{"formula": "rutile TiO2", "sg": "#136", "case": "Ir-for-Ti substitution (Ir_Ti), charge 0, spin 1/2, about C2h symmetry, nucleus: O with 3 Ti at 1.94 to 1.98 Å, 4.57 Å from the atom with the most spin, mean of 4 alike", "xc": "DD-PBE0 on HSE06 geometries", "isotropic ¹⁷O hyperfine coupling a [MHz]": -0.18, "axial ¹⁷O hyperfine coupling b (A∥ = a + 2b) [MHz]": -0.53, "quadrupole coupling eQVzz/h of ¹⁷O [MHz]": 1.42, "net spin on the atom (in its Voronoi cell) [electrons]": 0.003}
{"formula": "β-Ga2O3", "case": "Hg-for-Ga substitution (Hg_Ga), charge 0, spin 1/2, on the Ga site with 6 O at a mean 2.00 Å, about C1 symmetry, nucleus: O with 3 Ga at 1.88 to 2.13 Å and 1 Hg at 2.15 Å, 2.15 Å from the atom with the most spin", "xc": "DD-PBE0 on HSE06 geometries", "isotropic ¹⁷O hyperfine coupling a [MHz]": -47.9, "axial ¹⁷O hyperfine coupling b (A∥ = a + 2b) [MHz]": -35.6, "quadrupole coupling eQVzz/h of ¹⁷O [MHz]": 3.23, "net spin on the atom (in its Voronoi cell) [electrons]": 0.208}
{"formula": "rocksalt MgO", "case": "S-for-O substitution (S_O), charge +3, spin 1/2, about C1 symmetry, nucleus: O with 6 Mg at 2.07 to 2.14 Å, 5.51 Å from the atom with the most spin", "xc": "DD-PBE0 on HSE06 geometries", "remark": "this charge is never the stable one", "isotropic ¹⁷O hyperfine coupling a [MHz]": -2.16, "axial ¹⁷O hyperfine coupling b (A∥ = a + 2b) [MHz]": -3.64, "quadrupole coupling eQVzz/h of ¹⁷O [MHz]": -0.63, "net spin on the atom (in its Voronoi cell) [electrons]": 0.020}
{"formula": "HfSiO4", "sg": "#141", "case": "Fe-for-Hf substitution (Fe_Hf), charge +1, spin 7/2, about C1 symmetry, nucleus: O with 1 Si at 1.61 Å and 1 Hf at 2.20 Å, 2.43 Å from the atom with the most spin", "xc": "r²SCAN on HSE06 geometries", "remark": "in a test radical the isotropic part was over 25% off the all-electron value", "isotropic ¹⁷O hyperfine coupling a [MHz]": -14.1, "axial ¹⁷O hyperfine coupling b (A∥ = a + 2b) [MHz]": -7.34}